Computed values

Formula  Case  Functional  Remark  Result
bare Ru(0001)  surface Ru atom (bonded to H and 9 Ru, and to C of the adsorbate; level with the adsorbate-free surface's top heavy atom; one of 2 alike) beside reacted SiMe3F (split into C2H6FSi (on Ru) and CH3 (on Ru)), coverage 0.99 per nm²  PBEsol ΔSCF on r2SCAN+rVV10 geometries  its lab check passed, but had no case like this; other products may be lower  E_B(Ru 3d5/2) (E_F = 0, calibrated to one experimental line) 279.80 eV; Ru 3d5/2 CLS relative to the substrate component -0.19 eV
bare RuAl(110)  surface Ru atom (bonded to 6 Al and 4 Ru, and to Si and I of the adsorbate; 0.2 Å above the adsorbate-free surface's top heavy atom) beside reacted SiH2I2 (split into SiH (on Ru), H (on Ru), I (on Ru) and I (on Al and Ru)), coverage 1.00 per nm²  r2SCAN ΔSCF on r2SCAN+rVV10 geometries  its lab check passed, but had no case like this; its calibration, in a metal, may not carry over; other products may be lower  E_B(Ru 3d5/2) (E_F = 0, calibrated to one experimental line) 279.09 eV